First-principles data

Crystal; Symmetry; Case; Functional; Result
KMgP; P4/nmm; -; r2SCAN+rVV10; E_f -0.82 eV/atom
Au3Mn; P6_3/mmc; -; r2SCAN+DMFT at 600 K with a fixed double counting; "relative DMFT spectral weight of the magnetic ions at the poorer gap edge (taken as 0 for no gap or a gap set by a wide band) 0.00 %; mean persistent Mn moment (DMFT) 3.93 Bohr magnetons"
C14H7O3N2Cl2F; P-1; -; r2SCAN+D4; "shear modulus 5 GPa; Young modulus 12 GPa"
NiRh3; I4/mmm; -; DFT (r2SCAN); E_f 0.02 eV/atom
Lu3AlO6; R-3; along: 0 0 1; DFT (PBEsol); "theoretical tensile strength 26.7 GPa; tensile strain at maximum stress 20 %"
CoNbTe2(100); P2_1/c; -; r2SCAN+rVV10; surface energy 0.20 J m⁻²
Mn3SiC; R-3m; -; DFT (r2SCAN); E_f -0.09 eV/atom
Al12Fe7(01-1); P-1; -; DFT (r2SCAN); work function φ 4.31 eV
C2Ta2Ti; C2/c; -; DFT (r2SCAN); magnetic moment 0.00 Bohr magnetons per atom
Ag2BeS4Sn; I-4; -; G0W0 from r2SCAN (with r2SCAN's spin-orbit coupling added); "theoretical minimum direct band gap (G0W0+SOC) 2.16 eV; theoretical Eg,dir − Eg (G0W0+SOC) 0.00 eV"
C20H4B2F10; P-1; -; G0W0 with the Bethe-Salpeter equation (from r2SCAN); "theoretical optical band gap (G0W0-BSE) 3.01 eV; lowest direct excitonic transition energy from G₀W₀ and the Bethe–Salpeter equation 3.01 eV; theoretical electron–hole binding energy counted in the optical gap E_opt 1.11 eV; first singlet exciton binding energy using G0W0 levels 1.11 eV"
Fe2Co; I4/mmm; (110) surface; DFT (r2SCAN); surface energy 2.69 J m⁻²